First-principles data

Within SevenNet-0 (machine-learned potential), the L11 CuNi (10-10) surface (5.1 Å film) is found to have a surface energy per unit area of 1.69 J m⁻².